Computed values

Ba₂P₃Pd₇Zn (space group I-4m2); r²SCAN; crystallographic density Dx: 8.10 g/cc; formation energy ΔEcp relative to the most competing phases: 46 meV atom⁻¹; cohesive energy: 4.16 eV/atom; DOS at the Fermi level: 0.48 per eV per atom